Ba$_{2}$ThAg$_{2}$Se$_{5}$ (C2/m, No. 12), rubidium incorporated on the barium sublattice (Rb$_\text{Ba}$), 1-in-6 replacement / HSE06 / computed maximum bandgap in the neighbourhood of the Fermi energy 1.802 eV / computed E$_{LUMO}$ − E$_{HOMO}$ 0.000 eV
CsRbHOCl(0 1 0) (Cm, No. 8), film thickness 6.5 Å / r2SCAN / surface formation energy 0.3 J m⁻²
Y2Sc2Ge2N (I4/mmm), (100) surface, 8.5 Å film / HSE06 / computed energy band gap 0.0 eV
Sc10Sb3Te3 (P-62m), Lu substituting for Sc (next to 3 Sb, 2 Sc and 3 Te), 1 in 20 / PET-OMAD-S (machine-learned potential) / substitutional energy 0.4 eV
TaIrZn2 (F-43m), Cu substituting for Zn (next to 4 Ir and 4 Zn), 1 in 16 / MACE-MPA-0 (machine-learned potential) / substitutional energy 0.2 eV
CsScGeBr6 (P312), (11-20) surface, 14.0 Å film / SG4 (remark: doubtful: it includes the strain energy of another functional's geometry) / surface formation energy 0.1 J m⁻²
MgTiN$_{2}$(10$\bar{1}$0) (R$\bar{3}$m, No. 166), film thickness 6.1 Å / r2SCAN / vacuum work function 4.3 eV
Ga4P3As (P2221), neutral P vacancy (site 1 of 3), 32-atom cell, from the pure elements / PET-OMat-S (machine-learned potential) / formation energy 3.1 eV